{"compound": "GeAs4Se7", "space_group": "#164", "method": "rev-vdW-DF2", "formation energy per atom [eV/atom]": -0.14}
{"compound": "arsenic trisulfide", "space_group": "#14", "method": "HSE06+D3", "formation energy per atom [eV/atom]": -0.15, "expt.": "formation enthalpy = -91.6 kJ/mol (orpiment, 298.15 K)"}